MgHgTe$_2$ (#31) was studied in r²SCAN+rVV10, where its m$_e$* equals 0.12 mₑ.